Simulation summary

crystal, space group, system, method, remark, result
YSc6InN8, C2/m, "Si substituting for N (next to 4 Sc and 2 Y), 1 in 16", r2SCAN, -, lattice constant a 10.37 Å; lattice constant b 4.641 Å; lattice constant c 9.295 Å; mean distance from the doped site to its 6 nearest neighbours 2.508 Å; change in volume per atom 4.497 %
Sn5CdSe6 (010), "C2/m, monoclinic", 6.3 Å slab, TM, -, work function 4.34 eV
SrTe3 (100), "P-421m, tetragonal", 15.5 Å slab, PBEsol, -, computed band gap 0.91 eV
PdCo6, "R-3m, rhombohedral", "iridium substitutional on cobalt (site 1 of 3), with 16.7% iridium", PBEsol, -, density of states within about 0.4 eV of the Fermi level 1.209 states/eV per atom; spin polarisation near the Fermi level -45.02 %; net spin moment of the cell 9.003 μB; largest spin moment on one atom 1.808 μB
Zn4Ag3Pt (110), "P4/mmm, tetragonal", 8.2 Å slab, HSE06, doubtful, density of states within about 0.2 eV of the Fermi level 0.260 states/eV per atom
TaNb2N3, Imm2, "O substituting for N (site 4 of 4), 1 in 12", r2SCAN, -, lattice constant a 2.946 Å; lattice constant b 17.31 Å; lattice constant c 5.104 Å; mean distance from the doped site to its 6 nearest neighbours 2.251 Å; change in volume per atom 0.136 %
PtLa2As2, "P63/mmc, hexagonal", "bismuth substitutional on arsenic (6-fold site), site fraction 1/12", r2SCAN, -, substitution energy 1.27 eV
Sn2InY2 (100), "P4/mbm, tetragonal", 11.6 Å slab, LDA, doubtful: it includes the strain energy of another functional's geometry, surface energy 0.95 J/m²